Ta((CH3)3CN)(N(CH3)2)2(NH) adsorbed on N-terminated ε-TaN(10-11) by rev-vdW-DF2 → nearest surface N distance from adsorbate Ta 2.30 Å, minimum Ta(ads)-Ta(surf) bond distance 3.15 Å, nearest surface Ta distance from adsorbate H 2.21 Å, nearest surface Ta distance from adsorbate N 2.12 Å, r_max(C–C), adsorbate-internal bonds 1.55 Å, maximum Ta–N bond distance in the adsorbate 2.23 Å